Simulation summary

At the PET-OMAD-S (machine-learned potential) level, NbTa2 (space group I4/mmm) (remark: without LO-TO splitting) shows a highest optical phonon frequency at Γ of 165 1/cm. At the DFT-r2SCAN level, AlAs4In4P (space group R3m) (remark: without LO-TO splitting) shows a highest optical phonon frequency at Γ of 362 1/cm. According to PET-MAD-S 1.6 (machine-learned potential), Li2LaInTe4 (space group P2/m) (remark: without LO-TO splitting) has a highest optical phonon frequency at Γ of 237 1/cm. According to DFT-PBEsol, Y2LuAlO6 (space group R-3) (+1% biaxial strain in the (10-10) plane) (remark: without LO-TO splitting) has a highest optical phonon frequency at Γ of 666 1/cm. At the DFT-PBEsol level, AlGa4N2P3 (space group R3m) (remark: without LO-TO splitting) shows a highest optical phonon frequency at Γ of 676 1/cm. At the GAM level, Al2NP (space group P3m1) (+1.6% (11-20) biaxial strain, out-of-plane dimension fixed) (remark: without LO-TO splitting) shows a highest optical phonon frequency at Γ of 599 1/cm. According to DFT-r2SCAN, L12 AgPt3 ([001] axis strained by +1.6%, remaining dimensions unchanged) (remark: without LO-TO splitting) has a highest optical phonon frequency at Γ of 191 1/cm. At the DFT-r2SCAN level, Al2As4In4NSb (space group Pm) (uniaxially strained by +0.5% along [100]) (remark: without LO-TO splitting) shows a highest optical phonon frequency at Γ of 492 1/cm. According to rVV10, ISbZn (space group Cmcm) (remark: without LO-TO splitting) has a highest optical phonon frequency at Γ of 210 1/cm. At the DFT-PBEsol level, Bi3CsMg4 (space group P4/mmm) (remark: without LO-TO splitting) shows a highest optical phonon frequency at Γ of 255 1/cm. According to DFT-r2SCAN, zirconium monogermanide (space group Cmcm) (+3% (001) biaxial strain, out-of-plane dimension fixed) (remark: without LO-TO splitting) has a highest optical phonon frequency at Γ of 231 1/cm. At the DFT-r2SCAN level, diamond (carbon) (uniaxially strained by +2.4% along [111]) (remark: without LO-TO splitting) shows a highest optical phonon frequency at Γ of 1318 1/cm. Experiment gives unstrained C (diamond, Fd-3m) a highest zone-centre phonon of 1332.3 cm⁻¹ (triply degenerate, only first-order mode, Raman).